Simulation summary

[r²SCAN+SOC] Li2ZnAsS4 (I-42m) (remark: doubtful: the average over energy may be far from the value at the Fermi level itself, and can even change the other way): density of states N(E) averaged over approximately EF ± 0.2 eV = 0.375 states/eV per atom
[DFT-HSE06] Ba3CaTa2O9 (P-3m1): atomic volume = 14.7 Å³ per atom